First-principles data

Si2CN4 (space group Aea2), Pt_{i}; DD-RSH-CAM; Pt–C nearest-neighbour bond length for charge -3 1.97 Å; Pt–C nearest-neighbour bond length for charge -4 1.87 Å